Computed values

Task: estimate the r2SCAN+rVV10 result for the band of the C-H stretch of CH2 bonded to C and N (the highest in wavenumber of 3 such; one mode per cell) at the reacting site after the step N-H* + Hf(NEtMe)4 → N-Hf(NEtMe)3* + HNEtMe on AlN(10-10) with NH2 and H coadsorbed one per site on all first-layer Al and N atoms respectively (cell area 0.9 nm²) (remark: noisy force constants; the product may have lower forms).
Answer: bond-parallel Cartesian force constant k∥ between the two bonded atoms 27.8 eV/Å²

Q: What does r2SCAN+rVV10 give for the band of the antisymmetric C-H stretch of CH3 bonded to Si (4 modes per cell) at the reacting site after the step O-H* + SiMe3(NMe2) → O-SiMe2(NMe2)* + CH4 on amorphous SiO2 with 4.1 OH per nm² (1.5 nm² cell) (remark: one small patch, and a learned potential made the glass; noisy force constants; the product may have lower forms)?
A: The bond-parallel Cartesian force constant k∥ between the two bonded atoms is 30.2 eV/Å².